{"compound": "GaAl2Se3", "space_group": "C2/m", "method": "r2SCAN+D3(BJ)", "formation energy [eV/atom]": -0.76}
{"compound": "Ni2Cu4Al", "space_group": "R3m", "system": "-1.6% biaxial strain in the (0001) plane", "method": "HSE06 hybrid DFT", "density of states within about 0.2 eV of the Fermi level [states/eV per atom]": 0.275, "largest spin moment on one atom [μB]": 1.076}